Calculated properties

gaseous LaHCl2 (name: dichlorohydridolanthanum) was studied in binary-encounter-Bethe (BEB) theory on G0W0 levels//ωB97X-D3(BJ) (remark: not checked against measurements), where its total ionization cross section at an incident electron energy of 70 eV equals 13.5 Å², its total ionization cross section at an incident electron energy of 100 eV equals 12.7 Å², its total ionization cross section at an incident electron energy of 200 eV equals 9.59 Å², its total ionization cross section at an incident electron energy of 500 eV equals 5.40 Å² and its total ionization cross section at an incident electron energy of 1000 eV equals 3.22 Å². A C atom (in C6H16NSi; bonded to 3 H and C; one of 4 alike) of reacted SiH3(NiPr2) (split into C6H16NSi (on Cu and O) and H (on Cu)) on bare, unpassivated (111) Cu₂O (areal coverage of 0.81 per square nanometer) was studied in HSE06 ΔSCF on r2SCAN+rVV10 geometries (remark: its lab check passed, but had no case like this; another termination may be more stable; the surface is metastable, as it has a lower form; includes a rearrangement of the slab; other products may be lower), where its EB(C 1s) (adsorbate-free surface E_vac = 0, calibrated to one experimental line) equals 290.16 eV. Within optB88-vdW//rev-vdW-DF2, the reaction Ru(CH2CHCHCH2)(PhEt)* → Ru(CH2CHCHCH2)* + PhEt* on Ru(0001) precovered with 0.6 PhEt per nm² (1.59 nm² cell, PhEt: ethylbenzene) (remark: the same calculation in rev-vdW-DF2 missed its lab check on clean surfaces' barriers; the top lies below the separated reactants or products) is found to have an ETS relative to the gas-phase reactant of -3.20 eV. NiCp adsorbed on Ni/Si-terminated NiSi(111) precovered with 10.4 O per nm² (cell cross-section 1.16 nm^2) was studied in rev-vdW-DF2 (remark: the layer has a lower arrangement that the search missed; the search may have missed a lower arrangement of the layer; may include a further rebuilding of the surface), where its Bader charge on the adsorbate (net) equals -0.07 e, its ΔWF on adsorption equals -0.79 eV and its highest harmonic vibrational frequency of the adsorbate equals 3165 cm-1. Within RPBE on r2SCAN geometries, Ge on Nb's site in NbAl3 in I4/mmm (rich limits set by the pure elements or spontaneous vacancies, ignoring other compounds) (remark: not checked against measurements) is found to have a solution energy of Ge under Nb-rich conditions, relative to bulk Ge of 3.76 eV and a solution energy of Ge under Al-rich conditions, relative to bulk Ge of 2.09 eV. Within r2SCAN+rVV10, the reaction AlMe2* → AlMe* + Me* (further dissociation; following AlMe3 → AlMe2* + Me*; the grafted Al is bonded to three O of the surface) on clean (0001) facet of α-phase Al₂O₃ (periodic surface cell, 1.37 nm²) (remark: not checked against measurements) is found to have an energy barrier of 0.02 eV and an overall energy barrier (largest rise from any state to a later one) of 0.02 eV. Within HSE06 (partly with r2SCAN force constants) + T-matrix and Boltzmann transport, interstitial Pt in 4H-SiC (polytype 4H, charge state 0, defect conc. 1E20/cm³) (remark: the same calculation in r2SCAN missed its lab check; from a small supercell, whose images affect the defect strongly) is found to have an avg. phonon-defect scattering rate (ΔIFC only, f = 2 THz) of 1.0 ns⁻¹, an avg. phonon-defect scattering rate (ΔIFC only, f = 3 THz) of 8.0 ns⁻¹, an avg. phonon-defect scattering rate (ΔIFC only, f = 4 THz) of 57 ns⁻¹, an avg. phonon-defect scattering rate (ΔIFC only, f = 6 THz) of 180 ns⁻¹, an avg. phonon-defect scattering rate (ΔIFC only, f = 8 THz) of 160 ns⁻¹ and an avg. phonon-defect scattering rate (ΔIFC only, f = 12 THz) of 140 ns⁻¹. Within HISS, S on O's site next to a vacancy of Ga in beta-Ga2O3 in C2/m (on the Ga site with 4 O neighbours at a mean 1.84 Å and the O site with 3 Ga neighbours at a mean 1.87 Å, net spin 1 μB at charge +2 and 0 μB at charge +1, in a metastable form at charge +1) (remark: it has rearranged away from the named sites; one charge is never the lowest (negative U); the same atoms are lower as another defect; such values missed their lab check) is found to have a Franck-Condon photoionization energy for electron release from charge +1 of 3.46 eV. a bilayer of GaSe-type GaInSe2 (Se-Ga-In-Se from the bottom) on SnSe2 in AbC BaaB stacking (bottom-up stacking notation, uppercase anions, strained into a commensurate 1×1 cell) was studied in HSE06 on r2SCAN+rVV10 geometries (remark: not checked against measurements), where its valence-band maximum (VBM) energy referenced to the upper vacuum level, at a fraction 0.25 of the path from Γ to K equals -6.490 eV, its contribution of layer 1 from the bottom to the valence band maximum equals 14 %, its contribution of layer 2 from the bottom to the valence band maximum equals 86 %, its conduction band minimum at M relative to the top vacuum level equals -5.418 eV, its layer-projected weight of the conduction band minimum (CBM) on layer 1 from the bottom equals 99 % and its layer-projected weight of the conduction band minimum (CBM) on layer 2 from the bottom equals 1 %. The reaction Si-Si + H2 → Si-H + H-Si of one molecule with one Si-Si bond in Si-rich a-SiN:H with 13 at.% H (Si₅₂N₅₆H₁₆ model) (breaking one 2.26 Å bond picked to give a low-energy transition state, where the target Si bonds to 3 N and 1 Si and the outgoing Si to 3 N and 1 Si, making angles of 96°, 109° and 122° with the bond being broken) was studied in rev-vdW-DF2 on r2SCAN+rVV10 geometries (remark: the same calculation in r2SCAN+rVV10 missed its lab check on reaction energies; the glass is a bond-switching model), where its E(product) − E(empty glass) − E(free molecule) equals -0.07 eV. Within HSE06-D3(BJ)//r2SCAN+rVV10 with a CCSD(T) cluster correction, the etch step (*O)3Si(OCH3) + HF(g) + NH3(g) → (*O)3SiF + CH3OH(g) + NH3(g) (HF replacing OCH3, with NH3 as the proton's relay) on α-cristobalite SiO2(101) with 4.9 OCH3 per nm² (1.63 nm² cell) (remark: r2SCAN+rVV10 missed its lab check on barriers; the saddle covers only part of the step) is found to have an energy barrier from the adsorbed reactants to the transition state of 0.56 eV, a ΔE‡ measured from the separated reactants of -0.37 eV, a reverse barrier height measured from the adsorbed product state of 0.60 eV and an effective activation energy Ea,eff (largest rise from any state to any subsequent state, desorption included) of 0.73 eV. Within HSE06 on r2SCAN geometries, a Zn atom (neighbours O at 1.84, 1.85 and 1.96 Å; nearest metal In at 3.03 Å; 2.2 Å from the defect) at an O vacancy (charge +2; the missing O was bonded to 1 Ga and 3 Zn; nearest metals Zn at 2.2 Å, Ga at 2.2 Å, Zn at 2.2 Å, Zn at 2.6 Å and Ga at 3.2 Å) in amorphous In-Ga-Zn-O (In:Ga:Zn = 2:1:3) (remark: such values missed their lab check; a learned potential made the glass; includes a lasting rearrangement of the glass) is found to have an electric quadrupole interaction constant C_Q(⁶⁷Zn) of 58.8 MHz and a η (EFG) of 0.46. Within RPBE on r2SCAN geometries, P substituting for Ti in amorphous TiB₂ (arithmetic mean over sites) (remark: not checked against measurements; a learned potential made the glass) is found to have a ΔE_sub, reference: bulk P, bulk Ti of 3.58 eV. Within ωB97M-V//ωB97X-D3(BJ), the reaction W(CO)₅(thf)(g) + e⁻ → W(CO)₅⁻(g) + THF(g) (thf: tetrahydrofuran) (remark: not checked against measurements) is found to have a thermochemical threshold Eth(0 K) of -0.81 eV. the reaction Ni(EtCp)* + H* → Ni* + EtCpH* on Al-terminated Ni2Al3(10-11) (EtCpH: 1-ethylcyclopentadiene) was studied in harmonic transition-state theory on optB88-vdW//rev-vdW-DF2 (remark: the same calculation in rev-vdW-DF2 missed its lab check on barriers; the surface itself rearranges; the saddle is only one stage's, and another may be higher; DFT didn't follow the whole path), where its lg(kf/s⁻¹) at 200 °C, site-normalised, unit coverages equals -17.8, its lg(kf/s⁻¹) at 300 °C, site-normalised, unit coverages equals -12.6 and its lg(kf/s⁻¹) at 400 °C, site-normalised, unit coverages equals -9.0. Within r2SCAN on r2SCAN+rVV10 geometries, reacted H2Se (split into HSe (on Ge) and H (on Ge)) on bare Ge(100), with buckled dimers (p(2×2)) (coverage 0.78 per nm²) (remark: other products may be lower) is found to have an adsorbate-induced VL shift vs. the surface before adsorption of 0.19 eV. The etch step (*Ge)(*Si)(*SiF)GeF + HF(g) → (*Si)(*SiF)GeF2 + *GeH (HF breaking the Ge-Ge back bond) on F-covered Si₀.₅Ge₀.₅(100) surface (2×1, 1 F on each dimer atom) (reacting Ge (pre-reaction bonds Ge–F 1.75, Ge–Si 2.40/2.47, Ge–Ge 2.43 Å), 2.43 Å bond broken, 1.22 nm² slab cell) was studied in r2SCAN+rVV10 (remark: one random arrangement of the alloy), where its Ge-F distance at the transition state (a bond that the reaction forms) equals 1.95 Å, its Ge-H distance at the transition state (a bond that the reaction forms) equals 1.86 Å, its fluorine–hydrogen separation in the transition state for the bond that breaks equals 1.14 Å, its TS bond distance of the Ge–Ge bond cleaved in the reaction equals 3.00 Å and its TS imaginary frequency (lower bound) equals 666 cm-1. Within LAK, Ti substituting for Al in amorphous Al₂O₃ sandwiched between Ru(0001) electrodes (site coordinated to 3 O and 2 Ru, 2.3 Å from the electrode's surface plane at interface 1, 10.5×10¹³ cm⁻²) (remark: one site in one model) is found to have a defect-to-electrode electron transfer (Bader charge analysis) of 0.11 and a Bader charge of the Ti atom of 1.93 e. An O atom (bonded to 1 In, 1 Ga and 2 Zn; 2.67 Å from the defect) at an O vacancy (charge 0; the missing O was bonded to 1 In, 1 Ga and 2 Zn; nearest metals In at 1.6 Å, Ga at 1.9 Å, Zn at 2.1 Å, Zn at 2.1 Å and Zn at 3.5 Å) in amorphous In-Ga-Zn oxide (In:Ga:Zn = 1:3:6) was studied in r2SCAN (remark: such values missed their lab check; a learned potential made the glass), where its ¹⁷O QCC (C_Q) equals -2.08 MHz and its η (EFG) equals 0.17. A Ga atom (with a share of the trapped electrons; neighbours O at 1.84, 1.89 and 1.94 Å; nearest metal In at 2.55 Å; 1.39 Å from the defect) at an O vacancy (charge 0; the missing O was bonded to 2 In and 1 Ga; nearest metals Ga at 1.4 Å, In at 2.1 Å, In at 2.5 Å, Ga at 2.9 Å and Ga at 3.3 Å) in amorphous InGaO_x (In/Ga = 1/2) was studied in LAK on r2SCAN geometries (remark: such values missed their lab check; a learned potential made the glass), where its C_Q (e²qQ/h) of ⁷¹Ga equals -20.2 MHz and its η (EFG) equals 0.22. interstitial Rh in amorphous BN with sp²-hybridized bonding (charge state +1, ground-state site in each structural model, averaged over models) was studied in r2SCAN (remark: the glass is a bond-switching model; the guest binds to a flaw of the glass in some cells), where its Bader charge on the Rh atom equals 0.47 e and its total magnetisation equals 0.0 μ_B. Within r2SCAN ΔSCF, an O atom (bonded to 3 Hf at 2.08 to 2.16 Å and 1 Ti at 2.23 Å; 2.9 Å from the defect's centre; 2.2 Å into the monoclinic HfO2(010) from the electrode's outer plane) at an O vacancy (2.2 Å into the monoclinic HfO2(010) from the electrode's outer plane) in a stack of TiN(001)/m-HfO₂(010)/TiN(001) stack (remark: atoms' shifts narrowly missed their lab check; one small model of the interface; the stack has a lower, rebuilt form; the shift's zero is unsure by a few tenths of an eV) is found to have an O 1s core-level shift relative to the mean binding energy 3 to 5.5 Å from the metal in defect-free monoclinic HfO₂(010) of 0.23 eV. Zn+Mo co-substituted rocksalt GaN (cation-site fractions: 37.5% Zn, 12.5% Mo) (cell and ions relaxed to zero stress, single Ga₂₄Zn₁₈Mo₆N₄₈ SQS cell) was studied in HSE06 on r2SCAN+rVV10 geometries (remark: not checked against measurements), where its highest occupied level relative to that of the wurtzite phase, aligned at the anions equals -0.42 eV and its conduction band minimum relative to that of the wurtzite phase, anion-aligned equals 0.77 eV. Within RPBE-D3//r2SCAN+rVV10, ClF3 adsorbed on hydroxylated bixbyite Y2O3(111), with 3.1 bridging OH per nm² (coverage 0.52 per nm², intact) (remark: not checked against measurements; at best metastable, as a reacted form is lower in r2SCAN+rVV10) is found to have an adsorption energy (negative if bound) of -1.97 eV.